Calculated properties

crystal  space group  method  Bader volume averaged over Ti sites [Å3]  Bader volume averaged over Ni sites [Å3]  Bader volume averaged over Zn sites [Å3]
TiNi2Zn  Fm-3m  r2SCAN meta-GGA  9.4  13.8  12.2